crystal	space group	case	functional	result
BAlSbAs	Pm	3 + 3 superlattice	DFT-PBEsol	mean interatomic distance between antimony and its 4 nearest neighbouring atoms 2.454 Å; mean interatomic distance between arsenic and its 4 nearest neighbouring atoms 2.308 Å
Ga4PAsSb2	Cm, no. 8	-	DFT-r2SCAN	mean interatomic distance between antimony and its 4 nearest neighbouring atoms 2.600 Å
InGa3As2Sb2	Pm	-	DFT-PBEsol	mean interatomic distance between antimony and its 4 nearest neighbouring atoms 2.679 Å